First-principles data

G0W0 with spin-orbit coupling run on In2S3 (I41md) finished: calculated bandgap energy = 3.41 eV; vs observed: In2S3 (I41/amd): band gap 1.96 eV
fully quasi-harmonic phonons in HSE06 (with r²SCAN's k-mesh correction) run on Ba3(BO3)As (P63/mmc) finished: average linear thermal expansion coefficient at room temperature (HSE06, full QHA) = 15.7 ppm/°C
r²SCAN+rVV10 run on MgZn2S3(3 3 -1) slab (Cc) finished: E_surf = 0.71 J/m^2
r2SCAN run on Co3Pd(30-31) slab (P63/mmc) finished: E_surf = 2.16 J/m^2
r2SCAN run on SrWN3 (P1) finished: formation enthalpy = -0.82 eV/atom
r2SCAN run on Mo2BC (Cmcm), (111) surface finished: E_surf = 1.86 J/m^2
the study of adsorption in HSE06+D4 (starting from r²SCAN+rVV10's structures) run on spinel Er2MgSe4(3 1 0) slab (remark: at this coverage) finished: H adsorption energy (HSE06+D4) = 1.28 eV
r²SCAN+rVV10 run on Li3MgAl2 (I41/amd) finished: bulk elastic modulus = 40 GPa
r²SCAN+U run on Li3Ni4SbO8 (C2/m) finished: crystallographic density D_x = 5.60 g/cm^3, decomposition energy ΔE_d (compound minus competing phases) = 38 meV atom⁻¹
an optimally tuned hybrid (PBE-based, with a spin-orbit correction) run on ilmenite-type CuVO3 (R-3) finished: calculated energy difference ΔE_g between the smallest direct and fundamental band gaps using the optimally tuned (OT) hybrid = 0.04 eV
r2SCAN run on SrLaCuS3 (Pnma) finished: modulus of rigidity (G) = 37 GPa, Young's modulus E = 94 GPa
r²SCAN+rVV10 run on Ba2Mg15Al2 (C2/m), (010) surface finished: E_surf = 0.82 J/m^2
r2SCAN run on Sc5Zr4N10 (C2/m) finished: equilibrium crystal shape (ECS) elongation = 1, flatness of the crystal's equilibrium form = 1.03, Wulff area fraction of the main facet family = 34 %, average surface energy of the equilibrium crystal shape = 1.339 J/m^2, nanoparticle formation energy (size 5 nm) = -1.845 eV/atom, particle sphericity from the Wulff construction = 0.81
r2SCAN run on TlLu7Y8O16(O2)8 (Cm) finished: bulk elastic modulus = 163 GPa
rev-vdW-DF2 run on CdSbI (Cmcm) finished: magnetic moment per atom = 0.00 μB/atom
HSE06+D3 run on HgCd4S5 (I-4) finished: magnetic moment per atom = 0.00 μB/atom